Calculated properties

Calculations on one HF molecule in phosphosilicate glass with one P to eight Si (modelled as Si32P4O74) (at one cell's lowest site, centred 2.61 Å from the nearest atom of the undisturbed glass, closest contact H to O 1.53 Å, at rest) with r2SCAN+rVV10 (remark: the glass is a bond-switching model) yield a largest harmonic wavenumber of the guest species with the host immobilized of 3060 1/cm, an ω_harm of the guest (2nd highest mode, fixed host) of 990 1/cm, a 3rd highest guest harmonic frequency in the frozen-host approximation of 830 1/cm, a 4th highest harmonic normal-mode frequency of the gas species with the glass network fixed of 230 1/cm, a 5th highest harmonic normal-mode frequency of the gas species with the glass network fixed of 150 1/cm and a 6th highest harmonic normal-mode frequency of the gas species with the glass network fixed of 110 1/cm.
Calculations on one Ne atom in non-crystalline SiO₂ of normal mass density from a bond-switching simulation (saddle point at a single cell's diffusion bottleneck, whose center is 2.52 Å from the closest atom of the guest-free glass, closest contact d(Ne–O) = 2.59 Å) with r2SCAN+rVV10 (remark: the glass is a bond-switching model) yield a largest harmonic wavenumber of the guest species with the host immobilized of 190 1/cm and an ω_harm of the guest (2nd highest mode, fixed host) of 60 1/cm.
With r2SCAN+rVV10, we obtain for one H2 molecule in p-OSG (SiCOH) with 2 CH3 per 3 Si (cell composition Si₂₇C₁₈O₄₅H₅₄) (solute at rest in its lowest-energy site in one amorphous cell, centred 3.03 Å from the nearest atom of the solute-free host, minimum solute–host separation r(H–O) = 2.82 Å) (remark: the glass is a bond-switching model) a largest harmonic wavenumber of the guest species with the host immobilized of 4380 1/cm, an ω_harm of the guest (2nd highest mode, fixed host) of 230 1/cm, a 3rd highest guest harmonic frequency in the frozen-host approximation of 190 1/cm, a 4th highest harmonic normal-mode frequency of the gas species with the glass network fixed of 150 1/cm and a 5th highest harmonic normal-mode frequency of the gas species with the glass network fixed of 130 1/cm.
Calculations on one H2O molecule in amorphous hydrogenated silicon carbide (a-SiC:H) containing 42 at.% hydrogen (Si₄₀C₄₄H₆₀ model) (lowest-energy interstitial site of one cell, centre 2.52 Å from the nearest pristine host atom, shortest nonbonded contact H···H 1.72 Å, static configuration) with r2SCAN+rVV10 (remark: the glass is a bond-switching model) yield a 7th highest harmonic normal-mode frequency of the gas species with the glass network fixed of 150 1/cm, a 8th highest harmonic normal-mode frequency of the gas species with the glass network fixed of 90 1/cm and a 9th highest harmonic normal-mode frequency of the gas species with the glass network fixed of 50 1/cm.